DFT results

According to r2SCAN meta-GGA, ferroelectric NaNO2 has an energy difference ΔE (non-polar reference minus polar structure) of 1253 meV per atom.
At the r2SCAN meta-GGA level, wurtzstannite Cu2ZnGeS4 shows an energy difference ΔE (non-polar reference minus polar structure) of 227 meV per atom.
According to r2SCAN meta-GGA, GeIrSe (space group P2_1, monoclinic) has an energy difference ΔE (non-polar reference minus polar structure) of 322 meV per atom.
At the r2SCAN meta-GGA level, LiNbO2 (space group R3m) shows an energy difference ΔE (non-polar reference minus polar structure) of 201 meV per atom.
According to r2SCAN meta-GGA, CoSi3P3 (space group P2_1, monoclinic) has an energy difference ΔE (non-polar reference minus polar structure) of 412 meV per atom.
At the r2SCAN+rVV10 level, WMo2Te4Se2 (space group P3m1, trigonal) shows an energy difference ΔE (non-polar reference minus polar structure) of 70.1 meV per atom.
According to r2SCAN+rVV10, GeS (space group P3m1, trigonal) has an energy difference ΔE (non-polar reference minus polar structure) of 242 meV per atom.
At the r2SCAN+rVV10 level, BaGaSb (space group P3m1, trigonal) shows an energy difference ΔE (non-polar reference minus polar structure) of 113 meV per atom.